Computed values

| Crystal | Space group | System | Functional | Remark | E$_{rel}$ (reference: Cm ordering, 56% unlike pairs) [meV per atom] |
|---|---|---|---|---|---|
| monoclinic ordered Mg$_{0.5}$Zn$_{0.5}$O | Cm | Cm configuration, 44% heteroatomic pairs | revPBE | doubtful: it includes the strain energy of another functional's geometry | 1.887 |